DFT results

With r2SCAN+U, we obtain for KCuPO4 in Pbca a net magnetic moment of 0.00 μB/atom.
Calculations on ordered Ba$_{0.2}$Sr$_{0.8}$ in R$\bar{3}$m, no. 166 with DFT (r2SCAN) yield a net magnetic moment of 0.00 μB/atom.
With r2SCAN+rVV10, we obtain for Na3Sc3PaSe8 in R-3m a net magnetic moment of 0.00 μB/atom.
Calculations on Fr4RbP4 in Cm with r2SCAN+rVV10 yield a net magnetic moment of 0.00 μB/atom.
Calculations on MnPd$_{3}$Pt$_{4}$ in I4/mmm, no. 139 with DFT (r2SCAN) yield a net magnetic moment of 0.74 μB/atom.
Calculations on CrRh$_{4}$CuIn$_{2}$ in P4/mmm, no. 123 with DFT (r2SCAN) yield a net magnetic moment of 0.00 μB/atom.
Calculations on BaGaCr$_{2}$O$_{8}$ in P$\bar{3}$, no. 147 with r2SCAN+U yield a net magnetic moment of 0.08 μB/atom.
Calculations on Ce$_{4}$AsTe$_{3}$ in I4/mmm, no. 139 with r2SCAN+rVV10 yield a net magnetic moment of 0.01 μB/atom.